Computed values

## MoTc2C2 (P-6m2)
r2SCAN results
absorption length at 30.4 nm (TDDFT): 15.7 nm
absorption length at 58.4 nm (TDDFT): 4.7 nm
TDDFT reflectance at 30.4 nm: 0.62 %
TDDFT reflectance at 58.4 nm: 34.8 %

## Al3BS6 (No. 14)
r2SCAN results
absorption length at 30.4 nm (TDDFT): 337.1 nm
absorption length at 58.4 nm (TDDFT): 22.4 nm
TDDFT reflectance at 30.4 nm: 0.19 %
TDDFT reflectance at 58.4 nm: 7.5 %

## CoGaAl2 (No. 63)
r2SCAN results
absorption length at 30.4 nm (TDDFT): 43.2 nm
absorption length at 58.4 nm (TDDFT): 30.7 nm
TDDFT reflectance at 30.4 nm: 0.23 %
TDDFT reflectance at 58.4 nm: 5.2 %

## Re6RuOs (No. 164)
r2SCAN results
absorption length at 30.4 nm (TDDFT): 33.7 nm
absorption length at 58.4 nm (TDDFT): 3.9 nm
TDDFT reflectance at 30.4 nm: 0.38 %
TDDFT reflectance at 58.4 nm: 48.0 %

## Mo6ReIr (No. 200)
r2SCAN results
absorption length at 30.4 nm (TDDFT): 7.0 nm
absorption length at 58.4 nm (TDDFT): 4.6 nm
TDDFT reflectance at 30.4 nm: 2.88 %
TDDFT reflectance at 58.4 nm: 40.0 %

## Sr2InIrO6 (No. 12)
r2SCAN results
absorption length at 30.4 nm (TDDFT): 14.4 nm
absorption length at 58.4 nm (TDDFT): 9.1 nm
TDDFT reflectance at 30.4 nm: 2.05 %
TDDFT reflectance at 58.4 nm: 5.8 %

## aluminum monophosphide (AlP) (No. 136)
r2SCAN results
absorption length at 30.4 nm (TDDFT): 340.2 nm
absorption length at 58.4 nm (TDDFT): 56.2 nm
TDDFT reflectance at 30.4 nm: 0.15 %
TDDFT reflectance at 58.4 nm: 4.6 %

## V2Os7C (No. 164)
r2SCAN results
absorption length at 30.4 nm (TDDFT): 20.0 nm
absorption length at 58.4 nm (TDDFT): 3.9 nm
TDDFT reflectance at 30.4 nm: 1.05 %
TDDFT reflectance at 58.4 nm: 38.6 %